First-principles data

1. β-tin Ge: r²SCAN (remark: without LO-TO splitting) ω_max(Γ) 167 cm^-1; vs experiment: Ge (diamond, Fd-3m): highest zone-centre phonon 300.6 cm⁻¹ (Raman)
2. W4Se7Te [#156], (0001) biaxial strain, ε = -3.6%: PET-MAD-S 1.6+D3(BJ) (machine-learned potential) E(ε) − E(0) 39.15 meV per atom, mean in-plane stress (negative in compression) -8.490 GPa